Q: What does HSE06 on r2SCAN geometries give for Nb_Si at the perfect screw dislocation in Si (silicon) (Fd3̄m) (Burgers vector 1/2⟨110⟩, line along ⟨110⟩, core structure: glide set, reconstructed with a double period, one defect per 15.4 Å of line) (remark: not checked against measurements)?
A: The stable q (core site, E_F − E_V = E_g/2) is 0.00 e, the thermodynamically stable defect charge state in bulk, midgap Fermi level is 0.00 e, the bulk defect level (+1/0) above E_v is 0.40 eV and the bulk defect level (0/-1) above E_v is 0.66 eV.

Q: What does HSE06 on r2SCAN geometries give for In_Si at the Si core of the Lomer edge dislocation in SiC (silicon carbide) (F4̄3m) (Burgers vector 1/2⟨110⟩, line along ⟨110⟩, glide plane (001), core structure: 5/7 ring, one defect per 12.3 Å of line) (remark: not checked against measurements; the crystal between the cell's cores is strongly sheared)?
A: The stable q (core site, E_F − E_V = E_g/2) is -1 e, the thermodynamically stable defect charge state in bulk, midgap Fermi level is -1 e, the 0/-1 charge-state transition energy at the dislocation core, referenced to the bulk valence band edge is 0.76 eV, the bulk defect level (+1/0) above E_v is 0.03 eV and the bulk defect level (0/-1) above E_v is 0.47 eV.